DFT results

HSE06 with spin–orbit coupling run on Ga2AlN3 (Imm2), p-type carriers finished: thermoelectric power at 300 K and a carrier density of 1e+18 cm⁻³ = 605 μV K⁻¹, thermoelectric power at 300 K and a carrier density of 1e+19 cm⁻³ = 409 μV K⁻¹, thermoelectric power at 300 K and a carrier density of 1e+20 cm⁻³ = 233 μV K⁻¹, thermoelectric power at 300 K and a carrier density of 1e+21 cm⁻³ = 101 μV K⁻¹